Computed values

| Compound | Method | Remark | Result | expt. |
|---|---|---|---|---|
| film of Rh(001) on AlF3(11−20) | r²SCAN+rVV10 with HSE06 band edges | - | n-type Schottky barrier 3.34 eV | - |
| P63/mmc Ti(10-10) on P-4m2 Ga2AsP(100) [zincblende (110)] | r²SCAN+rVV10 with HSE06 band edges | this method failed a lab check: a barrier's change between two metals on one substrate | n-type Schottky barrier 0.883 eV; p-type Schottky barrier 0.877 eV | - |
| Co(0001)/ML PtSe2 | r²SCAN+rVV10 with HSE06 band edges | this method failed a lab check: a barrier's change between two contacts, against spectra | n-type Schottky barrier 1.06 eV; p-type Schottky barrier 0.684 eV | - |
| Fm-3m Au(111) on P-3m1 La2O3(0001) | r²SCAN+rVV10 with HSE06 band edges | this method failed a lab check: a barrier's change between two metals on one substrate | n-type Schottky barrier 2.95 eV; p-type Schottky barrier 2.32 eV | - |
| ZnTe(001) covered by α-FeSi2 | r²SCAN with HSE06 band edges | this method failed a lab check: a barrier's change between two contacts on one III–V crystal; this method failed a lab check: a barrier's change between two nitrides or other such compounds on Si or Ge | n-type Schottky barrier 1.19 eV; p-type Schottky barrier 0.768 eV | - |
| Ru(10-11) (P63/mmc)/Sr3P2O8(0001) (R-3m) contact, coincidence cell 2 | r²SCAN+rVV10 with HSE06 band edges | this method failed a lab check: a barrier's change between two metals on one substrate | n-type Schottky barrier 3.85 eV; p-type Schottky barrier 3.68 eV | - |
| Fd-3m MgCu2(100) on Fm-3m NaCl(100) | r²SCAN+rVV10 with HSE06 band edges | this method failed a lab check: a barrier's change between two metals on one substrate | n-type Schottky barrier 2.04 eV; p-type Schottky barrier 4.64 eV | - |
| P21/m Ta2Se3(10-1) on P-3m1 Ba3MgNb2O9(11-20) | r²SCAN+rVV10 with HSE06 band edges | this method failed a lab check: a barrier's change between two metals on one substrate | n-type Schottky barrier 0.468 eV; p-type Schottky barrier 3.79 eV | - |
| BeTe(001) covered by Ti5Si3 | r²SCAN with HSE06 band edges | this method failed a lab check: a barrier's change between two contacts on one III–V crystal; this method failed a lab check: a barrier's change between two nitrides or other such compounds on Si or Ge | n-type Schottky barrier 2.02 eV; p-type Schottky barrier 0.392 eV | - |
| Au(111) (Fm-3m)/HgF2(111) (Fm-3m) contact | r²SCAN+rVV10 with HSE06 band edges | this method failed a lab check: a barrier's change between two metals on one substrate | n-type Schottky barrier 0.0642 eV; p-type Schottky barrier 2.42 eV | - |
| P-3m1 Ta2C(0001) on P-3m1 SnS2(0001) | r²SCAN+rVV10 with HSE06 band edges | this method failed a lab check: a barrier's change between two metals on one substrate | n-type Schottky barrier 0.952 eV; p-type Schottky barrier 1.33 eV | - |
| Fe(111) (Im-3m)/C(111) (Fd-3m) contact, coincidence cell 4 | r²SCAN+rVV10 with HSE06 band edges | this method failed a lab check: a barrier's change between two metals on one substrate | n-type Schottky barrier 4.10 eV; p-type Schottky barrier 1.20 eV | Fe on C (diamond): Schottky barrier for holes = 0.54 eV ((001) face, hydrogen-terminated surface, I-V) |